Calculated properties

Task: estimate the rVV10 result for an isolated sheet of monoclinic TaWS₂Se₂ [Cm] (2 layers) (remark: doubtful).
Answer: vacuum work function 5.88 eV

Task: estimate the PBEsol result for rhombohedral La₈Ir₃ (0001) [R3̄] (12.2 Å film).
Answer: near-Fermi-level density of states (DOS, window half-width ≈ 0.2 eV) 1.331 states/eV per atom

Q: What does r2SCAN give for Ni substituting for Ga in Ga2SiO5 [Cmcm] (12.5% Ni)?
A: The unit-cell parameter a is 3.549 Å, the unit-cell edge length b is 9.660 Å, the lattice constant c is 9.306 Å, the doped-site bond distance d_avg, averaged over the 6 nearest neighbours is 1.982 Å and the ΔV_atom/V_atom is -0.378 %.

Task: estimate the LDA result for a neutral Se vacancy (site 3 of 6) in TiMo2Se6 [P3m1] (36-atom cell).
Answer: near-Fermi-level density of states (DOS, window half-width ≈ 0.4 eV) 0.295 states/eV per atom

Q: What does PET-OMAD-S (machine-learned potential) give for triclinic ordered CuGa₂S₃I₀.₅Br₀.₅ [P1]?
A: The arithmetic mean of the Voigt and Reuss shear moduli is 25.31 GPa, the VRH-averaged elastic modulus E is 64.12 GPa, the highest Gamma-point phonon wavenumber of the calculated cell is 354.1 cm^-1, the energy of mixing ΔE_mix (reference states: CuGa₂S₃Br and CuGa₂S₃I, both in space group Cm) is -0.234 meV per atom, the Poisson's ratio (Hill) is 0.267 and the longitudinal sound velocity v_l (polycrystalline) is 4.229 km s⁻¹.

Q: What does LDA give for Ir replacing Sn in tetragonal Sn₂TiO₄ [P4₂/mbc] (1 in 8) (remark: doubtful: it includes the strain energy of another functional's geometry)?
A: The substitution energy E_sub is 4.60 eV.

Task: estimate the HSE06 result for Sb replacing Sn (site 1 of 3) in orthorhombic La₂Pd₃ZnSn₄ [C222] (1 in 12).
Answer: near-Fermi-level density of states (DOS, window half-width ≈ 0.4 eV) 0.361 states/eV per atom

Task: estimate the SOGGA result for a neutral Te-on-S antisite in Cd2STe [I-42d] (40-atom cell, from the pure elements) (remark: doubtful: it includes the strain energy of another functional's geometry).
Answer: defect formation enthalpy ΔH_f 0.36 eV

Task: estimate the optPBE-vdW result for rhombohedral MgSc₂Hf (101̄0) [R3̄m] (9.2 Å film) (remark: doubtful: it includes the strain energy of another functional's geometry).
Answer: surface energy per unit area 1.32 J/m2

Q: What does r²SCAN+rVV10 give for the (100) surface of Sc5Co2In4 [Pbam] (3.7 Å film)?
A: The vacuum work function is 3.34 eV.

Q: What does r²SCAN+SOC give for a neutral vacant Nb site in orthorhombic ordered Ta₀.₅Nb₀.₅CuAl [Amm2] (36-atom cell) (remark: doubtful: the average over energy may be far from the value at the Fermi level itself, and can even change the other way)?
A: The near-Fermi-level density of states (DOS, window half-width ≈ 0.4 eV) is 0.544 states/eV per atom.

Q: What does r2SCAN give for Cd substituting for Al (site 1 of 2) in InGaAl2S6 [R3] (1 in 6)?
A: The total spin magnetic moment of the cell is 1 μ_B and the largest single-site spin moment (m_max) is 0.084 μ_B.

Task: estimate the HSE06 result for the (0001) surface of MgAg4Al2 [R-3m] (6.9 Å film).
Answer: computed E_gap 0.00 eV

Task: estimate the r2SCAN result for tetragonal Ta₂WMn (1 1 0) [P4/mmm] (4.4 Å film).
Answer: net magnetization 0.68 Bohr magnetons per atom

Task: estimate the HISS result for orthorhombic ZrPdIn₂ (0 0 1) [Cmcm] (3.5 Å film).
Answer: computed E_gap 0.00 eV

Q: What does r2SCAN give for Cd replacing Zn in trigonal YIrZn [P31m] (1 in 9)?
A: The substitution energy E_sub is 0.43 eV.